Calculated properties

[MACE-MPA-0 (machine-learned potential)] GeWO5 [Pmma], uniaxially strained by +1% along [100]: volume = 11.4 Å³/atom
[rev-vdW-DF2] InBN2 [P-6m2]: volume = 15.2 Å³/atom